DFT results

Cr on free-standing pristine 1L h-BN under +2% biaxial strain (tensile), where it lands
functional: r2SCAN+rVV10
net Bader charge of Cr: 0.12 e
μ_Cr (Hirshfeld): 5.62 Bohr magnetons
total magnetisation: 6 Bohr magnetons
closest Cr–N distance: 2.56 angstrom

hexagonal Os in P6$_3$/mmc, substitutional Cr solute on the Os site at the (0001) deformation fault (I2)
functional: DFT (r2SCAN)
Bader charge on Cr at the site closest to the fault plane: 0.97 e
d$_{NN}$(Cr), site closest to fault plane: 2.674 angstrom
Bader charge on Cr in the bulk-like region far from the fault: 0.95 e
shortest interatomic distance to Cr at a site far from the fault: 2.652 angstrom
defect relaxation volume away from the fault, in the bulk-like region: -1.8 Å3

orthorhombic zirconium silicide (ZrSi$_2$) in Cmcm, vacancy-assisted Cr migration, on Zr's site, paired with a vacancy of Zr, axes c < a < b
functional: DFT (r2SCAN)
Q$_B$(Cr, TS) from Bader charge analysis: 0.58 e
transition-state chromium magnetic moment: 2.49 Bohr magnetons
transition-state relaxation volume: -0.9 Å3
d$_{min}$(Cr-Si) at the TS: 2.31 angstrom